Simulation summary

| Crystal | Symmetry | System | Method | Remark | Surface energy γ [J/m2] |
|---|---|---|---|---|---|
| ZnSe2O5 | #60 | (110) surface plane | r2SCAN+rVV10 | - | 0.55 |
| gold scandium oxide AuScO2 | #166 | (01-12) surface plane | r2SCAN meta-GGA | - | 0.82 |
| SnGe5O12 | #162 | (10-13) surface plane | r2SCAN meta-GGA | - | 1.11 |
| Hf5Ge3C | #193 | (10-10) surface plane | r2SCAN meta-GGA | - | 1.81 |
| (C2H6)(CH4)(HCl)2(PCl2F) | #1 | (112) surface plane | r2SCAN+rVV10 | - | 0.08 |
| Hg2GeSe4 | #82 | (101) surface plane | r2SCAN+rVV10 | may be polar | 0.50 |
| BaPt3Zn2 intermetallic | #65 | (010) surface plane | r2SCAN+rVV10 | - | 1.29 |
| cobalt titanium nitride CoTiN2 | #122 | (112) surface plane | r2SCAN meta-GGA | may be polar | 1.87 |
| BaBe3O4 | P-62c | (0001) surface | r2SCAN meta-GGA | - | 0.76 |
| Y4ZrRuRhN | #9 | (31-1) surface plane | r2SCAN meta-GGA | - | 1.37 |
| Sc5PS4 | I4/m | (001) surface | r2SCAN meta-GGA | - | 0.69 |
| lithium gallium niobium oxide Li2Ga2Nb2O9 | #165 | (0001) surface plane | r2SCAN meta-GGA | - | 0.88 |